Sn2SiGe2 in P1, neutral native tin interstitial (Sn_i), 30-atom cell, from the pure elements by r2SCAN (remark: doubtful: it includes the strain energy of another functional's geometry) => defect formation energy 3.59 eV
Ga6Te5Se in Cm, two-dimensional crystal, 2 layers by MACE-MPA-0+D3(BJ) (machine-learned potential) => cleavage energy 0.36 J/m^2